[r2SCAN] pyrochlore Lu2Ge2O7 [Fd-3m]: 50th-percentile optical transition energy = 10.32 eV
[r2SCAN] TiSi2 [P3_212, trigonal], Bi dopant on a Si site, sublattice concentration 1/18: length of lattice vector a = 4.771 Å, c-axis length = 6.624 Å, average bond length at the dopant site (10 nearest neighbors) = 2.802 Å, change in average atomic volume = 3.828 %